DFT (LDA) predicts that Y2Ag4Ga3Si (Amm2) (remark: doubtful: it includes the strain energy of another functional's geometry) has an YAg<sub>2</sub>Si<sub>2</sub>–YAg<sub>2</sub>Ga<sub>2</sub> mixing energy (I4/mmm endmembers as reference) of -6.736 meV atom⁻¹.